rev-vdW-DF2 run on α-cristobalite SiO2(101) with 4.9 single silanols per nm², band of the O-H stretch of weakly hydrogen-bonded OH bonded to Si (one mode per cell) at the reacting site after the step O-Hf(OMe)3* + H2S → O-Hf(OMe)2(SH)* + MeOH (earlier: Hf(OMe)4 monomer binds at O-H and loses OMe as MeOH), 1.6 nm² cell (remark: such values missed their lab check in r2SCAN+rVV10; the product may have lower forms) finished: harmonic wavenumber = 3506 cm-1